Calculated properties

1. Ga2 N1 P1 (space group R3m, #160): PBEsol lowest zone-center optical phonon frequency (negative if imaginary) 65.10 cm⁻¹
2. LaAlO3 (space group P21/m): r2SCAN (remark: without LO-TO splitting) ω_max(Γ) 741 cm⁻¹